* interstitial H in amorphous InGaZnO4 of low density (5.53 g/cm³), 168-atom sample no. 3: DD-PBE0 + transition-state theory with r2SCAN prefactors (remark: a learned potential made the glass; the activation energy is too high, to judge by measurements; the highest saddle's energy is only estimated) Arrhenius activation energy of the defect diffusivity (q = +1, 100–400 °C) 1.28 eV, log10 of the diffusion prefactor in cm²/s (charge +1, 100 to 400 °C) -2.5